* interstitial H near the interface of amorphous Al2O3 on amorphous InGaZnO4, 5.2 Å into the amorphous Al2O3 from interface 2, bonded to 1 O at charge +1, bonded to 3 Al at charge -1: HISS (remark: one site in one model; one charge is only metastable; the same calculation in HSE06 missed its lab check) thermodynamic transition level ε(+1/0) relative to the valence band maximum of amorphous InGaZnO4 6.31 eV